[GFN1-xTB (tight binding)] monoclinic SnSi5C6 (Cm, No. 8): orientationally averaged effective hole mass (harmonic average) = 0.889 m₀, GH = 124.2 GPa, Young's modulus E in the Hill approximation = 307.9 GPa
[DFT-PBEsol] monoclinic PtPdRb4C4 (C2/m, No. 12), +4.5% shear, axes [010] and [100] (remark: doubtful): orientationally averaged effective hole mass (harmonic average) = 0.522 m₀